Simulation summary

Crystal & System & Functional & Remark & Result \\
\hline
clean (110) surface of molybdenum & MoCl5 adsorbed on a full inhibitor layer of (dimethylamino)trimethylsilane (bound by SiMe3(NMe2) → SiC5H14N* + ½ H2; 2.0 per nm²), 1.54 nm² cell, gas at 10 Pa & transition-state theory on rev-vdW-DF2//r²SCAN+rVV10 & not checked against measurements; the inhibitors move aside, over an unknown barrier; with estimated vibrations & base-10 logarithm of the equilibrium fractional coverage of the intact adsorbate at 400 °C, without reactions 0.0 \\
bare Cu(111) & HfCl4 adsorbed on a full inhibitor layer of benzenethiol (bound by PhSH → C6H5S* + ½ H2; 5.4 per nm²), 1.48 nm² cell, gas at 10 Pa & transition-state theory on r²SCAN+rVV10 & not checked against measurements; with estimated vibrations & base-10 logarithm of the equilibrium fractional coverage of the intact adsorbate at 250 °C, without reactions -10.2 \\
bare TiN(100) surface & MoO2Cl2 adsorbed on a full inhibitor layer of acetylacetone (enol) (bound by Hacac → C5H7O2* + ½ H2; 3.4 per nm²), 1.78 nm² cell, gas at 10 Pa & transition-state theory on r²SCAN+rVV10 & not checked against measurements; the adsorbed precursor is ionized, so this holds only at about one per cell; with estimated vibrations & base-10 logarithm of the equilibrium fractional coverage of the intact adsorbate at 400 °C, without reactions -5.2 \\
OH-terminated amorphous HfO$_2$ (6.7 OH nm⁻²) & MoO2Cl2 adsorbed on a full inhibitor layer of trimethoxy(propyl)silane (bound by Si(nPr)(OMe)3 + H* → SiC5H13O2* + CH4O; 2.5 per nm²), 1.19 nm² cell, gas at 10 Pa & transition-state theory on optB88-vdW//r²SCAN+rVV10 & not checked against measurements; one patch of a glass that a learned potential made; with estimated vibrations & base-10 logarithm of the equilibrium fractional coverage of the intact adsorbate at 400 °C, without reactions -9.5 \\
bare W(110) & H2O adsorbed on a full inhibitor layer of acetic acid (bound by AcOH → C2H3O2* + ½ H2; 7.4 per nm²), 1.48 nm² cell, gas at 10 Pa & transition-state theory on optB88-vdW//r²SCAN+rVV10 & r2SCAN+rVV10 missed its lab check on layers' densities and losses & base-10 logarithm of the equilibrium fractional coverage of the intact adsorbate at 250 °C, without reactions -10.1 \\
F/NH-terminated amorphous Si$_3$N$_4$ (4.3 F nm⁻², 4.3 NH nm⁻²) & aniline adsorbed, 1.16 nm² cell, gas at 10 Pa & transition-state theory on rev-vdW-DF2//r²SCAN+rVV10 & not checked against measurements; one patch of a glass that a learned potential made; the slab has a lower form & base-10 logarithm of the equilibrium fractional coverage of the intact adsorbate at 250 °C, without reactions -7.2 \\
OH-terminated amorphous SiO$_2$ (4.1 OH nm⁻²) & chlorotrimethylsilane adsorbed, 1.45 nm² cell, gas at 10 Pa & transition-state theory on r²SCAN+rVV10 & not checked against measurements; one patch of a glass that a learned potential made; the slab has a lower form & base-10 logarithm of the equilibrium fractional coverage of the intact adsorbate at 250 °C, without reactions -4.9 \\
amorphous Al2O3 with 7.2 OH per nm² & (ethylcyclopentadienyl)(pyrrolyl)ruthenium adsorbed, 1.11 nm² cell, gas at 10 Pa & transition-state theory on ωB97M-V//r²SCAN+rVV10 & not checked against measurements; one patch of a glass that a learned potential made; the slab has a lower form & base-10 logarithm of the equilibrium fractional coverage of the intact adsorbate at 250 °C, without reactions 0.0 \\
hydroxylated ZrO$_2$($\bar{1}$11) in the monoclinic phase, with 4.5 bridging OH/nm² & ethanol adsorbed, 1.33 nm² cell, gas at 10 Pa & transition-state theory on optB88-vdW//r²SCAN+rVV10 & not checked against measurements; includes a rearrangement of the surface & base-10 logarithm of the equilibrium fractional coverage of the intact adsorbate at 250 °C, without reactions -0.6 \\
Cu$_2$O(100) with 5.6 bridging OH/nm² (model of native copper oxide) & MoCl5 adsorbed on a full inhibitor layer of acetylacetone (enol) (bound by Hacac + OH* → C5H7O2* + H2O; 2.8 per nm²), less one molecule per cell,, 1.43 nm² cell, gas at 10 Pa & transition-state theory on r²SCAN+rVV10 & not checked against measurements; with estimated vibrations & base-10 logarithm of the equilibrium fractional coverage of the intact adsorbate at 400 °C, without reactions 0.0 \\
bare Ru(0001) & HfCl4 adsorbed on a full inhibitor layer of 3-hexyne (bound by hexyne → C6H9* + ½ H2; 3.2 per nm²), less one molecule per cell,, 1.57 nm² cell, gas at 10 Pa & transition-state theory on rev-vdW-DF2//r²SCAN+rVV10 & not checked against measurements; it binds more strongly between the inhibitors; rates may be too high at low temperature; with estimated vibrations & base-10 logarithm of the equilibrium fractional coverage of the intact adsorbate at 250 °C, without reactions -10.0 \\
AlN(0001), with NH2 on three in four of the top Al atoms and NH3 on the rest, carrying the product of N-H* + MoO2Cl2 → N-MoO2Cl* + HCl & H2 adsorbed, 1.00 nm² cell, gas at 10 Pa & transition-state theory on rev-vdW-DF2//r²SCAN+rVV10 & not checked against measurements; the polar slab has an unscreened field; the precursor's own reaction is doubtful; the reference surface relaxed to a lower form & base-10 logarithm of the equilibrium fractional coverage of the intact adsorbate at 250 °C, without reactions -7.4 \\
OH-terminated amorphous Ta$_2$O$_5$ (4.7 OH nm⁻²) & HfCl4 adsorbed on a full inhibitor layer of acetic acid (bound by AcOH + OH* → C2H3O2* + H2O; 3.9 per nm²), 1.27 nm² cell, gas at 10 Pa & transition-state theory on r²SCAN+rVV10 & not checked against measurements; one patch of a glass that a learned potential made; the slab has a lower form; with estimated vibrations & base-10 logarithm of the equilibrium fractional coverage of the intact adsorbate at 250 °C, without reactions 0.0 \\
amorphous WO$_3$ with 4.1 OH/nm² (model of the native oxide on W) & MoCl5 adsorbed on a full inhibitor layer of butylphosphonic acid (bound by BuPO3H2 + OH* → PC4H10O3* + H2O; 1.4 per nm²), 1.46 nm² cell, gas at 10 Pa & transition-state theory on r²SCAN+rVV10 & not checked against measurements; one patch of a glass that a learned potential made; with estimated vibrations & base-10 logarithm of the equilibrium fractional coverage of the intact adsorbate at 400 °C, without reactions -6.8 \\
bare C54-phase TiSi$_2$(001) & trichloro(cyclopentadienyl)hafnium adsorbed, 1.57 nm² cell, gas at 10 Pa & transition-state theory on optB88-vdW//r²SCAN+rVV10 & not checked against measurements; includes a rearrangement of the surface; the slab has a lower form & base-10 logarithm of the equilibrium fractional coverage of the intact adsorbate at 250 °C, without reactions 0.0 \\